clean (2×2)-reconstructed GaN(0001) with gallium adatoms, reaction AsH3(g) → AsH2* + H* (dissociative adsorption; AsH2 goes to the Ga rest atom and H to the Ga adatom) at an adatom and the nearest rest atom (bare Ga and bare Ga), surface supercell of 1.05 nm² by r²SCAN+rVV10 (remark: this method missed its lab check on barriers) => energy barrier measured from the adsorbed state 0.56 eV, E_TS relative to separated reactants -0.53 eV, reverse barrier 1.29 eV
hydroxylated β-Ga2O3(010), with 5.8 terminal OH and 5.8 bridging OH per nm², Ga atom (in C4H10GaO3; bonded to 2 C, and to 2 O of the surface) of the adsorbed product of the step O-GaEt2* + O3 → O-GaEt(CH2CH2-OOOH)* (earlier: GaEt3 binds at O-H and loses Et as C2H6), coverage 0.73 per nm² by r²SCAN+rVV10 (remark: the product may have lower forms) => distance from Ga to its nearest bonded C neighbour 1.97 Å, d_max(Ga–C) 1.98 Å, minimum adsorbate–substrate bond length d(Ga–O) 1.92 Å, d_max(Ga–O_surf) 1.98 Å, height above the topmost non-hydrogen atom of the adsorbate-free surface 0.0 Å
tetragonal MgZnSe2 (space group P-4m2, No. 115), Mo interstitial defect (Mo_i), ordered alloy by DD-RSH-CAM (remark: a lower state may be missing; this method missed its lab check) => most positive stable charge 3 e, minimum stable charge q_min -1 e
the reaction MoCl5* → MoCl4* + Cl* on Mo(321) precovered with 16.2 B per nm², 1.11 nm² cell by optB88-vdW//rev-vdW-DF2 (remark: the same calculation in rev-vdW-DF2 missed its lab check on clean surfaces' barriers; the search may have missed a lower arrangement of the layer; the clean surface was searched harder than the layer; the clean surface's value is doubtful) => TS energy shift, covered minus clean surface, gas-referenced 2.94 eV
amorphous SiBCN with 8% H (modelled as Si28B24N54C8H10), reaction Si-C + CH3OH → Si-OCH3 + H-C of one molecule with one Si-C bond, at one 1.93 Å bond picked for a low transition state, with the attacked Si bonded to 3 N and 1 C, and the leaving C to 2 B and 2 Si at angles of 95°, 112° and 129° to the bond by r²SCAN+rVV10 (remark: not checked against measurements; the glass is a bond-switching model; this glass's gap and easiest reactions may be those of defects) => pre-reactive complex energy relative to the separated reactants (free molecule and empty glass) -0.36 eV
hydroxylated MgO(111), with 13.1 bridging OH per nm², reaction O-H* + SiH3(NiPr2) → O-SiH3* + HNiPr2 (first ligand exchange), simulation cell of area 0.91 nm² by rev-vdW-DF2//r²SCAN+rVV10 (remark: not checked against measurements) => binding energy of the reactant to the surface (negative if bound) -0.48 eV, ΔE_rxn (separated reactants → separated products) -1.12 eV, reaction energy ΔE from non-interacting reactants to adsorbed products, desorption not included -1.54 eV, desorption energy of the gaseous byproduct 0.42 eV
Ti_Si–H complex near the interface of HfO2/SiO2 on Si0.75Ge0.25(001) strained to Si, interface 1 (upper (001) face of Si0.75Ge0.25 under SiO2), 3.2 Å into Si0.75Ge0.25 by r²SCAN (remark: one site in one model; not checked against measurements) => passivation reaction energy relative to H2 molecules, with the Fermi level at Si0.75Ge0.25 midgap (negative if exothermic) 0.09 eV
surface-hydroxylated anatase TiO2(001) (4.7 OH_t/nm²), C atom (in C4H11O3Ti; bonded to 2 H, O and C; one of 2 alike) of the adsorbed product of the step O-Ti(OEt)3* + H2O → O-Ti(OH)(OEt)2* + EtOH (earlier: Ti(OEt)4 monomer binds at O-H and loses OEt as EtOH), coverage = 0.78/nm2 by PBEsol ΔSCF on r²SCAN+rVV10 geometries (remark: its lab check passed, but had no case like this; the real surface's full reconstruction is left out; the product may have lower forms) => C 1s binding energy (referenced to the vacuum level of the adsorbate-free surface, calibrated to one measured line) 291.51 eV
the gas-phase reaction Hf(CH3O)3Cp + SiH(OSiH3)3 → HfH(CH3O)2Cp + Si(OCH3)(OSiH3)3, second reactant: a molecular model of a hydride; surface modeled: silica by ωB97X-D3(BJ) => length of the first reactant's hafnium–oxygen bond undergoing reaction 1.94 Å, BO_Mayer(Hf–O) of the reacting bond in reactant 1 1.02, Hirshfeld charge q_Hf in reactant 1 0.73 e, reacting Si-H bond distance in reactant 2 1.47 Å, second-reactant Mayer bond order for the Si–H bond that undergoes reaction 0.97, reaction-site Si charge in the second reactant from Hirshfeld population analysis 0.56 e
hexagonal Re (rhenium) (space group P63/mmc, No. 194), unsupported (0001) film with a thickness of 1.12 nm, made, number of atomic layers N = 5 by PBEsol on rescaled r²SCAN geometries (remark: not checked against measurements) => formation energy per atom relative to the parent bulk crystal at 0 K 0.497 eV atom⁻¹, surface excess energy based on nominal area at 0 K 3.04 J m-2
the reaction Hf(N(CH3)2)3(Cp)* → Hf(CH3NCH2)(N(CH3)2)2(Cp)* + H* on Si-terminated HfSi(210) (axes b < c < a) by harmonic transition-state theory on RPBE//rev-vdW-DF2 (remark: DFT didn't follow the whole path) => log10 of the reverse reaction rate per site in s⁻¹ at unit coverages and 300 °C 3.4, log10 of the reactive sticking coefficient at 300 °C -25.9
Zn2SnO4 (P4122), with 6.25% of Zn replaced by Mo (1.5 × 10^21 cm^-3), dopants: neutral and periodic, site neighbors: 6 O, lattice: undoped r2SCAN, SOC: off by r²SCAN (remark: not checked against measurements) => penetration of the Fermi level into the conduction band 1.329 eV
Mo diffusion along the coincidence interface of Rh(111) with Al-terminated α-Al2O3(0001), matched at 3:1 surface cells, rotated by 30°, Al2O3 strained by -2.2% and -2.2% by r²SCAN (remark: this method missed its lab check; an idealized interface; the cell's two interfaces act on each other across the thin layer) => migration energy of the Mo–vacancy pair on Rh sites along [-101] 1.91 eV, migration energy of the Mo–vacancy pair on Rh sites along [1-21] 1.91 eV
(111)-oriented Si slab with one Si-H bond per top atom, to which 2.6 HF per nm² is then added, recoil ejection of Si2HF3 from the surface, center-of-mass impulse on Si2HF3 along the outward normal, with its Si atom 2.96 Å below the highest atom and 2 Si-Si bonds to the substrate, cell area 1.15 nm², T = 0 K by r²SCAN molecular dynamics (remark: this method missed its lab check on differences between elements' cohesive energies; a weaker kick already tears the group apart; the threshold for a recoil of one of its atoms alone could be quite different) => threshold recoil energy 15.5 eV, E_th(recoil)/E_removal(frozen atoms) 3.08
wurtzite ZnO with Na on 25% of the cation sites and Al on 25% of the cation sites, stress-free, one quasi-random Zn24Na12Al12O48 cell by r²SCAN (remark: the same calculation in r2SCAN+rVV10 missed its lab check) => ε_xx^∞ (x ⊥ c) 3.40, high-frequency relative permittivity ε_∞ along c 3.45
amorphous oxide of In and Zn in the atomic ratio 2:1, O atom (bonded to 4 In at 2.15 to 2.22 Å), pristine, quenched model 7 by r²SCAN with semicore states (remark: such values missed their lab check; a learned potential made the glass; the sign means little, as η is near 1) => nuclear quadrupole coupling constant C_Q of ¹⁷O -1.20 MHz
gas-phase dissociative electron attachment e⁻ + SnMe3(OMe) → SnMe3 + OCH3⁻ by CCSD(T)//ωB97X-D3(BJ) (remark: not checked against measurements) => thermochemical threshold at 0 K 2.08 eV
HfZrO4 (space group Pc), Y on Zr's site next to a vacancy of O, polar orthorhombic phase, Hf and Zr in alternate (001) planes, charge +2, spin 1/2, on the O site with 1 Hf and 2 Zr at a mean 2.11 Å, about C1 symmetry, nucleus: Hf with 7 O at 2.07 to 2.24 Å, 2.11 Å from the atom with the most spin by r²SCAN on HSE06 geometries (remark: the isotropic part lacks core polarization) => ¹⁷⁷Hf Fermi contact hyperfine interaction -16.0 MHz, ¹⁷⁷Hf anisotropic hyperfine parameter b (A∥ = a + 2b) -0.34 MHz
oxidative addition reaction Ru(CH2CHCHCH2)(CO)2 + CH3CH2I → Ru(CH2CHCHCH2)(C2H5)I(CO)2 in the gas phase by PW6B95-D3(BJ)//ωB97X-D3(BJ) (remark: the same calculation in ωB97M-V missed its lab check on transition metals' reaction enthalpies; the path may end in a higher isomer of the product) => H(products) − H(reactants) at 298 K -86.1 kJ mol⁻¹
substitutional N on the O site near the interface of Al2O3 on GaN(0001), 1.1 Å from interface 1 into the amorphous Al2O3 layer, Ga-polar GaN(0001) in contact with a-Al2O3, site with 2 Al, 1 Ga nearest neighbours by HSE06 (remark: one site in one model; its depth differs with its charge) => net spin moment of the cell at charge +1 0.00 μB, shortest bond length of the N atom, to O, charge state +1 1.526 Å, Q(N) from IAO analysis, charge state +1 -0.67 e
Sc-on-Si antisite defect 0.4 Å under the Sc-terminated (010) face of ScSi, c < a < b setting by r²SCAN+rVV10 on rescaled rev-vdW-DF2 geometries (remark: the same calculation in rev-vdW-DF2 missed its lab check on pure metals; run without spin, though it may be magnetic) => Sc-for-Si substitution energy vs. solid scandium and silicon 2.76 eV
melt-quenched amorphous InGaZnO4 (quench rate 3 K/ps), H atom (of a hydroxyl; nearest O at 0.974 and 2.02 Å; its O has Zn at 2.10 Å (which has 4 O), In at 2.17 Å (5 O), In at 2.65 Å (6 O)) at interstitial H (charge +1; as a hydroxyl; nearest metals Ga at 2.4 Å, Zn at 2.5 Å, In at 2.6 Å, In at 3.1 Å and Zn at 3.1 Å) by LAK on r²SCAN geometries (remark: such values missed their lab check, which had only other elements; a learned potential made the glass) => ²H NMR quadrupolar coupling parameter C_Q 0.272 MHz, η_Q 0.03
beta-silicon nitride (space group P63/m, No. 176), substitutional Ge on the Si site neighboring substitutional Ge on the Si site (GeSi–GeSi), charge -1, spin 1/2, about C1 symmetry, nucleus: N with 2 Si at 1.66 to 1.69 Å and 1 Ge at 1.93 Å, 1.93 Å from the atom with the most spin by r²SCAN on HSE06 geometries (remark: this charge is never the stable one) => ¹⁴N nuclear quadrupole coupling constant -1.78 MHz, Voronoi spin population of the atom 0.170 electrons
Ho-doped tetragonal (P42/nmc) HfO2 with Ho on 6.25% of cation sites and compensating vacancies on 1.56% of O sites, stress-free, Hf30Ho2O63 SQS supercell, one configuration by LDA (remark: the same calculation in r2SCAN+rVV10 missed its lab check; linear only in small fields; functionals disagree widely) => direction-averaged clamped-strain static permittivity 42.3, ε_min^S (static, smallest principal value) 21.6, middle principal static relative permittivity at fixed strain 49.1, largest principal low-frequency dielectric constant, clamped (fixed strain) 56.1